First-principles data

| Formula | Space group | Method | Formation energy [eV/atom] |
|---|---|---|---|
| Al2 Co9 Ta1 | P4/mmm | r²SCAN | -0.2 |
| Au1 Ba1 Sr4 | C2/c | r²SCAN | -0.3 |
| Mn6NiRh | P4/mmm | r²SCAN | -0.2 |
| Y3ScTe4 | Cmmm | r2SCAN+rVV10 | -1.5 |